{"formula": "La-Pd-Zn compound LaPd4Zn", "sg": "Cmmm, No. 65", "case": "-3% equibiaxial strain in (100)", "xc": "r2SCAN", "frequency of the lowest Γ-point optical mode (negative values denote imaginary frequencies) [cm⁻¹]": 59.39}
{"formula": "Cd3Zn2STe4", "sg": "Cm", "case": "-3.6% biaxial strain in the (010) plane", "xc": "HISS", "calculated direct gap E_g,dir [eV]": 2.080, "energy difference ΔE with respect to the unstrained lattice [meV/atom]": 21.89, "mean in-plane stress (negative in compression) [GPa]": -3.258}
{"formula": "scandium indium silicide Sc3In4Si2", "sg": "P-62m, No. 189", "xc": "LDA", "average DOS within approximately ±0.2 eV of the Fermi level [states/eV per atom]": 0.513}
{"formula": "ordered In0.75Ga0.25Te0.25S0.75", "sg": "Pm, No. 6", "case": "+1.5% equibiaxial strain in (001)", "xc": "revM06", "calculated electronic band gap [eV]": 3.21}
{"formula": "In3Al2P2Sb3", "sg": "R3m", "xc": "LDA", "formation energy per atom [eV atom⁻¹]": -0.15}
{"formula": "CaSnC4N4S4", "sg": "C2, No. 5", "xc": "HSE06", "remark": "without LO-TO splitting", "ω_max(Γ) [cm⁻¹]": 2201}
{"formula": "Nb-W-V compound NbW5V2", "sg": "I4/mmm, No. 139", "xc": "HSE06", "formation energy per atom [eV atom⁻¹]": -0.05}
{"formula": "zirconium copper hydride Zr2CuH2", "sg": "I4/mmm, No. 139", "xc": "LDA", "average DOS within approximately ±0.2 eV of the Fermi level [states/eV per atom]": 0.709}
{"formula": "ordered Zn0.5Hg0.5S", "sg": "P3m1, No. 156", "case": "lattice fixed to that of ZnHgSe2", "xc": "HSE06", "average distance from each atom to its closest neighbor [Å]": 2.527, "average distance from the S site to its 4 nearest neighbors [Å]": 2.576}
{"formula": "Hg3SSe2", "sg": "Cmc21", "xc": "Stillinger-Weber (force field)", "frequency of the lowest Γ-point optical mode (negative values denote imaginary frequencies) [cm⁻¹]": 48.13}
{"formula": "Ti3Mo2Si2C7", "sg": "R3m, No. 160", "case": "-2.25% equibiaxial strain in (0001)", "xc": "r2SCAN", "volume [Å3/atom]": 11.9}
{"formula": "ordered Cd0.5Hg0.25Zn0.25Te0.75S0.25", "sg": "Pmm2, No. 25", "xc": "SevenNet-l3i5 (machine-learned potential)", "bulk modulus [GPa]": 37}
{"formula": "Zr-Au-Cd compound Zr3Au2Cd", "sg": "P4/mmm, No. 123", "xc": "HSE03+SOC", "average DOS within approximately ±0.2 eV of the Fermi level [states/eV per atom]": 0.857}
{"formula": "Ti-Co-Au compound TiCo4Au", "sg": "F-43m, No. 216", "xc": "MACE-MPA-0 (machine-learned potential)", "G_VRH [GPa]": 76.44, "VRH Young's modulus [GPa]": 203.7, "elastic stiffness coefficient c11 [GPa]": 288.1, "elastic stiffness coefficient c12 [GPa]": 160.1, "elastic stiffness coefficient c44 [GPa]": 86.08, "Poisson's ratio (Voigt–Reuss–Hill average)": 0.333}
{"formula": "CaPtGeSi2", "sg": "Fmm2, No. 42", "xc": "r2SCAN", "average DOS within approximately ±0.4 eV of the Fermi level [states/eV per atom]": 0.271}
{"formula": "Mg-La-Pd-Ag compound MgLaPdAg", "sg": "R3m, No. 160", "xc": "r2SCAN", "product of resistivity and electron mean free path in the ab plane [10⁻¹⁶ Ω m²]": 11.61, "c-axis resistivity–mean free path product [10⁻¹⁶ Ω m²]": 30.48}
{"formula": "B6P2AsSb3", "sg": "P3m1, No. 156", "xc": "evGW0@r2SCAN", "calculated electronic band gap [eV]": 0.81}
{"formula": "ilmenite-type ZnTiO3", "sg": "R-3", "case": "+1.2% biaxial strain in the (0001) plane", "xc": "PET-OMat-S (machine-learned potential)", "energy difference ΔE with respect to the unstrained lattice [meV/atom]": 3.487, "mean in-plane stress (negative in compression) [GPa]": 4.379}
{"formula": "titanium molybdenum aluminum nitride Ti2MoAlN2", "sg": "Imm2, No. 44", "case": "under an applied pressure of 12 GPa", "xc": "r2SCAN", "unit cell dimension a [Å]": 4.090, "b [Å]": 4.079, "c-axis lattice parameter [Å]": 8.158, "calculated density [g cm⁻³]": 6.019, "average distance from each atom to its closest neighbor [Å]": 1.989, "minimum distance from Ti to its nearest neighbors [Å]": 2.011}
{"formula": "Ba2TaSnO6", "sg": "P4/mmm", "case": "+0.75% uniaxial strain along [110]", "xc": "MACE-MPA-0 (machine-learned potential)", "energy difference ΔE with respect to the unstrained lattice [meV/atom]": 0.487, "longitudinal stress in uniaxial tension (+) or compression (−) [GPa]": 1.381}
{"formula": "ordered Mg0.25Hg0.25Zn0.5Te", "sg": "P3m1, No. 156", "xc": "GLLB-SC", "m_h* (harmonic average over directions) [mₑ]": 0.218}
{"formula": "CuTa2Sb3", "sg": "P-4m2", "case": "on the lattice of CuZr2Sb3", "xc": "WC", "average DOS within approximately ±0.2 eV of the Fermi level [states/eV per atom]": 0.615}
{"formula": "strontium lanthanum iron oxide Sr2LaFeO6", "sg": "Fm-3m, No. 225", "xc": "r2SCAN", "remark": "not the ground state", "formation energy per atom [eV atom⁻¹]": -2.59}
{"formula": "potassium silver oxide KAgO2", "sg": "C2/c, No. 15", "case": "+1.5% equibiaxial strain in (001)", "xc": "PBEsol", "calculated direct gap E_g,dir [eV]": 1.581}
{"formula": "W-Ni compound WNi4", "sg": "I4/m, No. 87", "case": "uniaxial strain ε = -1.2% along [110]", "xc": "PBEsol", "frequency of the lowest Γ-point optical mode (negative values denote imaginary frequencies) [cm⁻¹]": 182.3}
{"formula": "cadmium(II) selenide", "sg": "R3m, No. 160", "case": "uniaxial strain ε = -3% along [1-100]", "xc": "r2SCAN", "energy difference ΔE with respect to the unstrained lattice [meV/atom]": 3.358, "longitudinal stress in uniaxial tension (+) or compression (−) [GPa]": -1.201}
{"formula": "lead tin sulfide Pb3SnS4", "sg": "R-3m, No. 166", "xc": "HSE06", "formation energy per atom [eV atom⁻¹]": -0.51}
{"formula": "Zn-Y-Al-In compound Zn3Y6Al2In", "sg": "Immm, No. 71", "xc": "HSE12s", "calculated electronic band gap [eV]": 0.00}
{"formula": "Cr3N2", "sg": "R-3m", "xc": "r2SCAN", "average DOS within approximately ±0.2 eV of the Fermi level [states/eV per atom]": 0.696}
{"formula": "silicon(IV) oxide", "sg": "C2, No. 5", "case": "uniaxial strain ε = -0.75% along [100]", "xc": "PBE0", "calculated electronic band gap [eV]": 8.34, "observed": "unstrained SiO2 (quartz, P3121): band gap 9.0 eV (approximate)"}
{"formula": "Hf-Rh-Ni compound HfRh2Ni", "sg": "P4/mmm, No. 123", "xc": "SevenNet-l3i5 (machine-learned potential)", "frequency of the lowest Γ-point optical mode (negative values denote imaginary frequencies) [cm⁻¹]": 105.7}
{"formula": "magnesium monoxide", "sg": "I4/m, No. 87", "xc": "r2SCAN", "frequency of the lowest Γ-point optical mode (negative values denote imaginary frequencies) [cm⁻¹]": 120.5, "average ε_∞": 2.536, "zero-frequency electronic refractive index (directional average)": 1.593, "refractive index difference n_e − n_o": 0.010, "observed": "MgO (Fm-3m): electronic permittivity 2.95 (square of refractive index), refractive index 1.74 (at 589 nm)"}